- GeSe, 2D sheet, in-plane εxx = εyy = +0.75%: PBE electron affinity 4.7 eV
- hafnium sulfide (HfS2), 2D sheet: HSE06 electron affinity 4.9 eV